When Ti2Nb3N5 in C2/m is calculated with r2SCAN, the electronic density of states near the Fermi level (within about 0.2 eV) is 0.419 states/eV per atom.
We ran PBEsol on the Bi_Sn⁰ defect (site 1 of 2) in Pd₁₂Sn₃Bi in #123 (32-atom cell, from the pure elements) and found that its formation energy is 1.29 eV.
We ran GAM on the In_Mg⁰ defect (site 1 of 2) in BaMg₄In₈ in #12 (26-atom cell) and found that its electronic density of states near the Fermi level (within about 0.4 eV) is 0.414 states/eV per atom.
When the V_C⁰ defect in Cr₄AuGaC₂ in #187 (32-atom cell, from the pure elements) is calculated with r2SCAN, the formation energy is 0.62 eV.
We ran PBEsol on TiV5Pt2 in P-4m2 and found that its longitudinal sound velocity vl (polycrystalline) is 5.969 km/s, its polycrystalline shear wave velocity is 3.217 km/s and its Debye temperature from elastic constants is 446.4 K.
When AgCu₃Al₂ in #156 is calculated with r2SCAN, the electronic density of states near the Fermi level (within about 0.2 eV) is 0.287 states/eV per atom.
We ran LDA on a film with its surfaces parallel to the (101̄0) planes of Zr₂CoGa₃ (about 9 Å thick (on the ordered crystal's own axes), with Si for the outermost Ga) and found that its E_vac − EF is 3.90 eV.
We ran PBEsol on Li₂TlAsS₄ in #121 and found that its formation energy per atom is -0.65 eV/atom.